Calculated properties

HSE run on monoclinic Hf2Nb3C5 (No. 12), point defect Ti_Nb (site 1 of 2), 1 out of 9 finished: substitution energy E_sub = -0.53 eV
rMS-RPBEl run on Ca2Pd4InSn (P-3m1), (10-10) surface, 7.9 Å film (remark: doubtful: it includes the strain energy of another functional's geometry) finished: surface energy σ = 1.08 J/m2
GGA-PBEsol run on WAs2 (C2/m), neutral K interstitial, 36-atom cell finished: near-Fermi-level density of states (DOS, window half-width ≈ 0.4 eV) = 0.417 states/eV per atom
GGA-PBEsol run on trigonal TiPdTe4 (No. 164), point defect Ni_Pd, 1 out of 4 (remark: doubtful: it includes the strain energy of another functional's geometry) finished: substitution energy E_sub = 0.23 eV